Simulation summary

Ca2F8Rh [C2/m], (001) surface plane, film 12.7 angstroms in thickness; HSE12s (remark: doubtful: this k-mesh is coarse for a metal); E_vac − E_VBM: 8.55 eV
Ca2ZrO4 [Pbam], (100) surface, 11.4 Å film; r2SCAN; E_vac − E_VBM: 5.91 eV
RbNa4I5 [C2/m], (110) surface, 8.8 Å film; r²SCAN+rVV10; E_vac − E_VBM: 6.05 eV
CaCdPH [P63mc], (11-20) surface, 6.3 Å film; r²SCAN+D3(BJ)-ATM; E_vac − E_VBM: 4.65 eV
Se10SnZr4 [C2/m], 2D sheet, 2L; BEEF-vdW; E_vac − E_VBM: 6.00 eV
CsNa2S4Ta [I-42m], (100) surface plane, film 3.6 angstroms in thickness; r2SCAN; E_vac − E_VBM: 5.79 eV
Mg2Se3TeZn2 [Cm], (010) surface plane, film 6.3 angstroms in thickness; r2SCAN; E_vac − E_VBM: 5.95 eV
Ba3Cu2O5, (010)-oriented film, thickness t ≈ 8 Å (ordered-cell indices), Sr substitution at the outermost Ba sites; PBEsol; E_vac − E_VBM: 3.42 eV
Te2As2Se [R-3m], sheet, 2 layers; PBEsol+D3(BJ); E_vac − E_VBM: 4.81 eV
PbZnSeTe [P3m1], sheet, 2 layers; r²SCAN+D3(BJ) (remark: doubtful); E_vac − E_VBM: 5.62 eV
CaO2, (001)-oriented film, about 14 Å thick, with barium in place of the outermost calcium; HSE06; E_vac − E_VBM: 2.13 eV
perovskite CaCrO3, (001) surface plane, film 5.2 angstroms in thickness; r²SCAN+rVV10 (remark: not the ground state); E_vac − E_VBM: 5.09 eV
PRuS [P2_1/c], (001) surface plane, film 10.8 angstroms in thickness; PBEsol; E_vac − E_VBM: 5.25 eV
Ca2CrN3 [P-1], (100) surface plane, film 14.1 angstroms in thickness; optB86b-vdW; E_vac − E_VBM: 2.70 eV
AlAsGa2Se3 [Cm], (010) surface plane, film 5.8 angstroms in thickness; MGGAC (remark: doubtful: the cell's symmetry or starting geometry may have kept it from a lower structure); E_vac − E_VBM: 5.55 eV
S3SnTeW [Imm2], (010) surface plane, film 8.7 angstroms in thickness; vdW-DF2; E_vac − E_VBM: 4.85 eV